Calculations on the etch step (*O)SiF3 + HF(g) + NH3(g) → *OH + NH3(g) + SiF4(g) (HF breaking the last Si-O back bond, with NH3 as the proton's relay; once the site has reacted with 2 HF) on α-quartz SiO2(10-10) with 7.6 vicinal silanols per nm² (A_cell = 1.31 nm²) with r2SCAN+rVV10 (remark: a proton is already shared or passed in the adsorbed state) yield a zero-point energy correction to the barrier relative to the adsorbed reactant of -0.06 eV and a zero-point energy correction to the co-adsorption energy of the two reactant molecules of 0.24 eV.
Calculations on the etch step (*Ge)2(*GeH)GeF + F(g) → (*Ge)(*GeH)GeF2 + *Ge• (F• breaking the Ge-Ge back bond) on Ge(100) 2×1 with both atoms of every dimer bearing one H (1.28 nm² slab cell) with r2SCAN+rVV10 (remark: its electronic state is in doubt; the etchant has already bound at the start; the saddle may be that of another motion) yield a zero-point energy correction to the activation barrier, measured from the initial state of the path of -0.02 eV and a zero-point vibrational energy correction to the TS energy, with separated reactants as the zero of energy of 0.03 eV.
With r2SCAN+rVV10, we obtain for the etch step (*N)2(*NH)Si(OH) + HF(g) + H2O(g) → (*N)(*NH)SiF(OH) + *NH + H2O(g) (HF breaking the Si-N back bond (to *N), with H2O as the proton's relay) on β-Si3N4(0001) with 6.0 OH and 6.0 NH per nm² (1.50 nm² cell) (remark: the saddle covers only a later part of the step; the surface is metastable, as it has a lower form) a zero-point energy correction to the barrier relative to the adsorbed reactant of 0.02 eV and a change in zero-point energy from the separated reactants to the transition state of 0.19 eV.